DFT results

tetragonal Ca2LuCo7P3 (I-4m2) / hybrid DFT (HSE06) (remark: doubtful: the cell isn't fully relaxed) / magnetic moment per atom: 0.85 μB per atom
TaIrCu4 (F-43m) / SCAN+rVV10 / ΔH_f: -0.16 eV atom⁻¹
TaNb2SiC4 (P3m1), P3m1 order with 10% unlike pairs / DFT (r2SCAN) / electronic DOS in a window of about ±0.4 eV centered on the Fermi energy: 0.399 states/eV per atom / total energy minus that of the P3m1 configuration in which 40% of pairs are unlike: 1.721 meV per atom
orthorhombic ZrTe5 (Cmcm), +0.75% uniaxial strain along [001] / PET-MAD-S 1.6+D3(BJ) (machine-learned potential) / volume per atom: 33.4 Å^3/atom
monoclinic Pt2VS6 (C2/m), on the lattice of Pt2TaS6 / DFT-LDA / theoretical bandgap: 0.00 eV
monoclinic CsCrSb2S7 (C2), spins 120° spiral / hybrid DFT (HSE06) / magnetic moment per atom: 0.00 μB per atom
orthorhombic Ti4Mn3Ru (Pmmm), -0.8% biaxial strain in the (001) plane / DFT (r2SCAN) (remark: doubtful) / electronic DOS in a window of about ±0.2 eV centered on the Fermi energy: 0.692 states/eV per atom / spin polarization ratio near the Fermi energy: -68.90 % / largest local magnetic moment (spin contribution): 1.526 Bohr magnetons
trigonal CsKGe2As2 (P3m1) / HSEsol / theoretical bandgap: 0.54 eV
tetragonal YMnPtP2 (I-4m2) / DFT (PBEsol) / electronic DOS in a window of about ±0.2 eV centered on the Fermi energy: 0.505 states/eV per atom
trigonal CsMnFeCl6 (P-31m) / DFT (r2SCAN) / crystallographic density D_x: 2.738 g/cc / mean nearest-neighbour distance: 2.552 Å / lattice parameter a: 6.380 Å / unit-cell edge length c: 15.70 Å
Ga7As6Sb (R3m), +3% biaxial strain in the (0001) plane / DFT (PBEsol) / strain-induced change in total energy: 17.57 meV per atom / mean in-plane stress σ_∥ (positive = tensile): 3.875 GPa
full-Heusler TiFe2Ge (Fm-3m) / DFT (r2SCAN) / volume per atom: 11.8 Å^3/atom
rhombohedral InCuO (R-3m) / MACE-MPA-0 (machine-learned potential) (remark: doubtful: it relaxed to a cell whose proportions differ from the given one's by over 8%; without LO-TO splitting) / ω_max(Γ): 647 cm-1
CrMnCu6 (P4/mmm) / GAM (remark: not the ground state; doubtful: it includes the strain energy of another functional's geometry) / ΔH_f: 0.12 eV atom⁻¹
IrNiCu2 (C2/m), -1% biaxial strain in the (100) plane / DFT (r2SCAN) / theoretical bandgap: 0.00 eV
C9H11ClN2O (P-1) / HSE06+D3 (remark: doubtful) / harmonic mean of the directional hole effective masses: 1.872 m₀